DFT results

PET-OMat-S (machine-learned potential) run on Ti₃Ag (space group Pm-3n, cubic) finished: lowest optical-branch frequency at the BZ center (negative for an imaginary mode) = 116.7 cm-1
r²SCAN run on K₃MgCoBiO₆ (space group C2, monoclinic) finished: lowest optical-branch frequency at the BZ center (negative for an imaginary mode) = 114.0 cm-1